## Mg$_{2}$AgB$_{3}$ (#164)
r²SCAN results
elastic shear modulus: 78 GPa
elastic modulus: 192 GPa

## NaSc₃S₄ (R-3m)
r²SCAN+rVV10 results
elastic shear modulus: 50 GPa
elastic modulus: 123 GPa

## Pd$_{8}$Te (#139)
r²SCAN results
elastic shear modulus: 30 GPa
elastic modulus: 84 GPa

## Ba$_{2}$SrCoO$_{4}$(O$_{2}$) (#2)
r²SCAN+U results
elastic shear modulus: 31 GPa
elastic modulus: 79 GPa

## Zn$_{2}$InNS$_{2}$ (#36)
r²SCAN+rVV10 results
elastic shear modulus: 40 GPa
elastic modulus: 104 GPa

## cuspidine-type Gd$_{4}$Ga$_{2}$O$_{9}$
r²SCAN results
elastic shear modulus: 61 GPa
elastic modulus: 155 GPa

## Al2WSiON4 (P3m1)
r²SCAN+rVV10 results
elastic shear modulus: 88 GPa
elastic modulus: 218 GPa

## PbSb$_{3}$OSe$_{2}$S$_{2}$F (#12)
r²SCAN+rVV10 results
elastic shear modulus: 16 GPa
elastic modulus: 42 GPa

## MgSnTe$_{2}$ (#123)
r²SCAN+rVV10 results
elastic shear modulus: 31 GPa
elastic modulus: 76 GPa

## Ga$_{2}$Al$_{4}$S$_{9}$ (#36)
r²SCAN results
elastic shear modulus: 15 GPa
elastic modulus: 36 GPa

## ordered Hf$_{0.5}$Ti$_{0.5}$C (#166)
r²SCAN results
elastic shear modulus: 189 GPa
elastic modulus: 452 GPa

## Al1 As2 Ga1 Si2 (P6₃mc, No. 186)
r²SCAN+rVV10 results
elastic shear modulus: 52 GPa
elastic modulus: 128 GPa

## NiGe (#63)
r²SCAN results
elastic shear modulus: 43 GPa
elastic modulus: 118 GPa

## Ca$_{3}$SnO$_{2}$ (#194)
r²SCAN results
elastic shear modulus: 52 GPa
elastic modulus: 129 GPa

## TlCuO (P21/c)
r²SCAN+U results
elastic shear modulus: 7 GPa
elastic modulus: 20 GPa

## Ti$_{3}$RuO$_{8}$ (#10)
r²SCAN+U results
elastic shear modulus: 114 GPa
elastic modulus: 296 GPa